compound, symmetry, case, method, remark, highest-frequency Γ mode without LO–TO splitting [1/cm]
Cd1 N1 Sc3, "Pm-3m, cubic", -, PBEsol, without LO-TO splitting, 441
Ge1 Se4 Sr2, "Ama2, orthorhombic", (001)-plane biaxial strain: -0.75%, PBEsol, without LO-TO splitting, 278
delta-Pd2Al3, -, under an applied pressure of 3 GPa, LDA, without LO-TO splitting, 357
ZrCl4, I-42m, at 8 GPa, r2SCAN+D3(BJ), without LO-TO splitting, 441